PBEsol run on Zr4PtCu in P4/mmm, (110) surface, 7.0 Å film finished: N(E) within ~0.2 eV of EF = 1.417 states/eV per atom
HSEsol run on trigonal HfZrNb2N4(11-20) in P3m1, 7.6 Å film finished: N(E) within ~0.2 eV of EF = 0.336 states/eV per atom
r2SCAN run on hexagonal MgPtSn in P-62m finished: N(E) within ~0.2 eV of EF = 0.307 states/eV per atom
PBEsol run on hexagonal Ti4GaSn(11-20) in P-6m2, 4.6 Å film finished: N(E) within ~0.2 eV of EF = 1.550 states/eV per atom
PBEsol run on CaPd2Sn, (100)-cut slab, about 8 Å thick (on the ordered crystal's own axes), with Pb for the outermost Sn finished: N(E) within ~0.2 eV of EF = 0.564 states/eV per atom
WC run on tetragonal Nb8Sn(110) in I4/mmm, 13.9 Å film finished: N(E) within ~0.2 eV of EF = 1.224 states/eV per atom
r²SCAN+SOC run on HfTaB4 in P6/mmm, (11-20) surface, 9.3 Å film finished: N(E) within ~0.2 eV of EF = 0.146 states/eV per atom
r²SCAN+rVV10 run on tetragonal HfZrSn in P4/nmm finished: N(E) within ~0.2 eV of EF = 0.698 states/eV per atom
BLYP run on tetragonal Hf2VPt(110) in P4/mmm, 4.6 Å film finished: N(E) within ~0.2 eV of EF = 1.261 states/eV per atom
AM05 run on hexagonal Hf2CBi(11-20) in P6_3/mmc, 3.4 Å film finished: N(E) within ~0.2 eV of EF = 0.353 states/eV per atom
HSE06 run on V2CuGa in P21/m, (001) surface, 8.3 Å film finished: N(E) within ~0.2 eV of EF = 0.672 states/eV per atom
LDA+SOC run on tetragonal neptunium(100) in P4/nmm, 11.4 Å film finished: N(E) within ~0.2 eV of EF = 3.106 states/eV per atom
PBEsol run on Zr2PdH2, (100)-cut slab, about 8 Å thick, with Br for the outermost H finished: N(E) within ~0.2 eV of EF = 0.696 states/eV per atom
HSE06 run on monoclinic Ti2TaMo6(010) in C2/m, 13.2 Å film finished: N(E) within ~0.2 eV of EF = 0.687 states/eV per atom
r²SCAN+SOC run on tetragonal AuAl(101) in P4/nmm, 8.8 Å film finished: N(E) within ~0.2 eV of EF = 0.361 states/eV per atom
HISS run on TaMo in C2/m, (100) surface, 15.9 Å film (remark: doubtful) finished: N(E) within ~0.2 eV of EF = 0.446 states/eV per atom